Computed values

Y2Pd2Sn in C2/c; r²SCAN; Sn-site Vzz -1.26 ×10²¹ V/m²; ηQ(Sn) 0.88
YSc2SnC in P4/mmm; r²SCAN; hyperbolic spectral bandwidth Δ(ħω) 0.00 eV; ⟨ε2^inter⟩ (800–2500 nm) 9.5
GaZn3Cu12 in P4/mmm; r²SCAN; mean atomic volume 12.0 Å^3/atom
NpBaK2S4 in P2/m; r2SCAN+rVV10 shifted to the HSE06 gap; calculated excess of the optical onset over the energy gap 0.36 eV; direct absorption edge (α = 10 μm⁻¹) 3.20 eV; absorption coefficient at 589 nm from direct transitions 0.00 per μm; ideal solar cell efficiency for a 0.5 μm thick absorber with direct absorption only 8.2 %
C12H16N2O in P-1; r2SCAN+rVV10; E_f -0.10 eV per atom
Al3CrHf2 in P6_3/mmc; r²SCAN; local magnetic moment on Hf -0.31 Bohr magnetons; local magnetic moment on Cr 3.01 Bohr magnetons
BiAlNi2Zr2 in I-42d; r²SCAN; E_f -0.60 eV per atom
TcThAsN in P4/nmm; r²SCAN; small-sphere absorption in water over the 400–700 nm range 13 μm²/μm³; small-sphere absorption in water over the 700–1350 nm range 4.3 μm²/μm³
NpTl3Sb2Se6 in C2/m; r2SCAN+rVV10; me* at 7° from [10−1] 0.14 m_0; me* at 12° from [101] 0.34 m_0; electron effective mass along [010] 0.35 m_0
Rb2PtSb2 in Cmcm; r2SCAN+rVV10; mh* along c 0.86 m_0; hole mass along the a-axis 21 m_0
CaYSn6 in P4/mmm; r²SCAN (remark: metallic, and in good metals electrons carry most of the heat); B/G ratio 2.40; speed of longitudinal sound waves 3.61 km/s; transverse speed of sound 1.87 km/s; average acoustic velocity 2.09 km/s; Debye temperature 209 K; minimum phonon thermal conductivity 0.46 W/mK
SrCaPdCu in Amm2; r²SCAN; avg. Bader charge (Sr) 1.27 e; avg. Bader charge (Ca) 1.32 e; avg. Bader charge (Pd) -1.55 e; avg. Bader charge (Cu) -1.04 e
Ga7Ir2Sc in I4/mmm; r²SCAN; unscreened Drude plasma energy 5.33 eV; minimum unscreened plasma energy over polarizations 4.78 eV; ħω of the lowest plasmon 15.07 eV; LSPR quality factor −ε′/ε″ (λ = 633 nm) 0.11; solar absorptance of an opaque sample 37 %; daylight transmittance of a 10 nm film 27 %
ErCsP2O7 in P2_1/c; r2SCAN shifted to the HSE06 gap (remark: 4f levels left out); direct absorption edge (α = 1 μm⁻¹) 8.14 eV; calculated excess of the optical onset over the energy gap 1.18 eV; direct absorption edge (α = 10 μm⁻¹) 8.54 eV; absorption coefficient at 589 nm from direct transitions 0.00 per μm; ideal solar cell efficiency for a 0.5 μm thick absorber with direct absorption only 0.0 %
TcCs5O4Cl2 in Amm2; r2SCAN+rVV10; E_f -1.90 eV per atom
SnSr5Ge2 in I4/mcm; r²SCAN; smallest germanium–germanium separation d_min 2.65 Å; Sr–Ge nearest-neighbor distance 3.27 Å; Sr–Sn nearest-neighbor distance 3.56 Å